We ran MACE-MPA-0 (machine-learned potential) on SrBaRbO6I in R3, rhombohedral and found that its E_f is -1.81 eV per atom.
We ran HISS on MoAs in P4/nmm and found that its density of electronic states g(E) within roughly 0.2 eV on either side of the Fermi level is 0.360 states/eV per atom and its mean Fermi velocity ⟨v_F⟩ is 7.102 10⁵ m/s.
When intermetallic Mo2Cr3Fe in R-3m, rhombohedral (pressurized to 8 GPa) is calculated with r²SCAN, the lowest zone-center optical phonon frequency (negative if imaginary) is 136.0 cm^-1.
We ran r²SCAN on Ge4S5O3 in P1, triclinic (remark: doubtful) and found that its effective mass of electrons is 0.52 m_e.